First-principles data

Within HSE06, a V_Ir⁰ center in Fe4IrCoSi2 in P-4m2 (32-atom cell, μ_i = μ_i(pure element)) (remark: doubtful: it includes the strain energy of another functional's geometry) is found to have a defect formation enthalpy ΔH_f of 2.92 eV.
Within r²SCAN, a Ru_Rh⁰ center in Ru2Rh in P-3m1 (54-atom cell, Rh-rich growth conditions) is found to have a defect formation enthalpy ΔH_f of -0.03 eV.
A Mn_i⁰ center in manganese thiochromite in P-1 (28-atom cell, μ_i = μ_i(pure element)) was studied in MACE-MPA-0 (machine-learned potential) (remark: doubtful), where its defect formation enthalpy ΔH_f equals 0.18 eV.
A V_Co⁰ center (9-fold site) in NbCo2Te3 in P2_1/m (24-atom cell, μ_i = μ_i(pure element)) was studied in HSE06 (remark: doubtful: it includes the strain energy of another functional's geometry), where its defect formation enthalpy ΔH_f equals 0.38 eV.
Within TM, a Se_S⁰ center (site 1 of 5) in Mo3S5Se in P3m1 (36-atom cell, μ_i = μ_i(pure element)) (remark: doubtful: it includes the strain energy of another functional's geometry) is found to have a defect formation enthalpy ΔH_f of 0.36 eV.
A neutral Li interstitial in Ga5Al3As8 in P1 (32-atom cell, from the pure elements) was studied in LDA (remark: doubtful: it includes the strain energy of another functional's geometry), where its defect formation enthalpy ΔH_f equals -0.07 eV.
Within PBEsol, a Ru_Pt⁰ center in Ru3Pt2 in I4/mmm (25-atom cell, Pt-rich growth conditions) is found to have a defect formation enthalpy ΔH_f of -0.05 eV.
A S_W⁰ center in TaWS2Se2 in P3m1 (24-atom cell, μ_i = μ_i(pure element)) was studied in PET-OMAD-S (machine-learned potential) (remark: doubtful: it includes the strain energy of another functional's geometry), where its defect formation enthalpy ΔH_f equals 5.07 eV.
Within PBEsol, a V_Ru⁰ center in RuNi6Zn in P4/mmm (32-atom cell, μ_i = μ_i(pure element)) (remark: doubtful: the cells may be in different spin or electronic states, so their differences needn't come from the stated change) is found to have a defect formation enthalpy ΔH_f of 1.19 eV.
A V_Hg⁰ center in ordered BeCd0.5Hg0.5Te2 in I-4 (40-atom cell, μ_i = μ_i(pure element)) was studied in PBEsol, where its defect formation enthalpy ΔH_f equals 1.93 eV.
Within HSE06, a V_Zr⁰ center (site 3 of 4) in ordered Hf0.375Zr0.5Ti0.125N in Cm (48-atom cell, μ_i = μ_i(pure element)) (remark: doubtful: it includes the strain energy of another functional's geometry) is found to have a defect formation enthalpy ΔH_f of 2.69 eV.
A C_i⁰ center in ZnIr2Sn2 in P-3m1 (30-atom cell, μ_i = μ_i(pure element)) was studied in HSE06 (remark: doubtful: it includes the strain energy of another functional's geometry), where its defect formation enthalpy ΔH_f equals 2.80 eV.
Within PBEsol, a Mn_Al⁰ center in ScMnAl in Imma (36-atom cell, μ_i = μ_i(pure element)) (remark: doubtful: the cells may be in different spin or electronic states, so their differences needn't come from the stated change) is found to have a defect formation enthalpy ΔH_f of 0.00 eV.
A neutral O vacancy in LaMn7O12 in Im-3 (40-atom cell, from the pure elements) was studied in BEEF-vdW (remark: doubtful: it includes the strain energy of another functional's geometry), where its defect formation enthalpy ΔH_f equals 3.84 eV.
Within HSE06, an Au_La⁰ center (14-fold site) in La5Pd2Au in I4/mcm (32-atom cell, μ_i = μ_i(pure element)) (remark: doubtful: it includes the strain energy of another functional's geometry) is found to have a defect formation enthalpy ΔH_f of -1.07 eV.
A Se_Mo⁰ center (site 3 of 4) in ordered MoSe1.25Te0.75 in Pm (24-atom cell, μ_i = μ_i(pure element)) was studied in r²SCAN+rVV10, where its defect formation enthalpy ΔH_f equals 4.28 eV.
A neutral Pt interstitial in La3Pt4Ge4 in Immm (33-atom cell, from the pure elements) was studied in PET-OMat-S (machine-learned potential), where its defect formation enthalpy ΔH_f equals 0.27 eV.
A Rb_Cs⁰ center in ordered Cs0.25Rb0.25K0.5Cl in P2/m (32-atom cell, μ_i = μ_i(pure element)) was studied in HSE06 (remark: doubtful: it includes the strain energy of another functional's geometry), where its defect formation enthalpy ΔH_f equals -0.04 eV.
A neutral Sr vacancy in SrAg2S2 in I41/amd (30-atom cell, from the pure elements) was studied in r²SCAN, where its defect formation enthalpy ΔH_f equals 7.00 eV.
Within r²SCAN+rVV10, a V_Pb⁰ center (site 3 of 7) in Pb7SSe4Te2 in I4mm (28-atom cell, μ_i = μ_i(pure element)) is found to have a defect formation enthalpy ΔH_f of 1.87 eV.
A neutral As vacancy (site 2 of 5) in GaAl5As5Sb in P3m1 (48-atom cell, from the pure elements) was studied in HSE06 (remark: doubtful: it includes the strain energy of another functional's geometry), where its defect formation enthalpy ΔH_f equals 3.51 eV.
Within PBEsol, a V_La⁰ center (next to 4 La and 12 Pd) in La3Pd8Cu in Cm (36-atom cell, μ_i = μ_i(pure element)) is found to have a defect formation enthalpy ΔH_f of 2.77 eV.
Within LDA, a neutral O interstitial in SrH4O2I2 in C2/m (27-atom cell, from the pure elements) (remark: doubtful: it includes the strain energy of another functional's geometry) is found to have a defect formation enthalpy ΔH_f of 0.12 eV.
Within r²SCAN, a V_Sb⁰ center (site 2 of 3) in Ca2Ni3AgSb4 in P-4m2 (30-atom cell, μ_i = μ_i(pure element)) is found to have a defect formation enthalpy ΔH_f of 1.21 eV.
Within MACE-MPA-0 (machine-learned potential), a Pd_Bi⁰ center (4-fold site) in Sr2Pd4GeBi3 in P-4m2 (30-atom cell, μ_i = μ_i(pure element)) is found to have a defect formation enthalpy ΔH_f of 0.48 eV.
An Ir_Ni⁰ center in LaIr3Ni2 in P6/mmm (36-atom cell, μ_i = μ_i(pure element)) was studied in HSE06 (remark: doubtful: it includes the strain energy of another functional's geometry), where its defect formation enthalpy ΔH_f equals 0.28 eV.
A V_Ga⁰ center (site 4 of 4) in Ga9NAs8 in P31m (36-atom cell, μ_i = μ_i(pure element)) was studied in PET-OMat-S (machine-learned potential), where its defect formation enthalpy ΔH_f equals 2.66 eV.
A V_F⁰ center (2-fold site) in TlCuF3 in I4/mcm (30-atom cell, μ_i = μ_i(pure element)) was studied in r²SCAN+SOC (remark: doubtful: it includes the strain energy of another functional's geometry), where its defect formation enthalpy ΔH_f equals 3.14 eV.
Within PET-OMAD-S (machine-learned potential), an Ar_i⁰ center in LaIr6Sn4 in P-6m2 (33-atom cell, μ_i = μ_i(pure element)) is found to have a defect formation enthalpy ΔH_f of 6.05 eV.
A V_F⁰ center (3-fold site) in BaSr2ZnF8 in P2/m (36-atom cell, μ_i = μ_i(pure element)) was studied in r²SCAN+rVV10 (remark: doubtful: it includes the strain energy of another functional's geometry), where its defect formation enthalpy ΔH_f equals 5.87 eV.
Within LDA, a Sb_Cu⁰ center in Cs5CuSb2 in R-3m (32-atom cell, μ_i = μ_i(pure element)) (remark: doubtful: it includes the strain energy of another functional's geometry) is found to have a defect formation enthalpy ΔH_f of -0.69 eV.
A V_Hf⁰ center (site 1 of 2) in Hf3Zr2C4N in R-3m (30-atom cell, μ_i = μ_i(pure element)) was studied in rev-vdW-DF2 (remark: doubtful: it includes the strain energy of another functional's geometry), where its defect formation enthalpy ΔH_f equals 9.47 eV.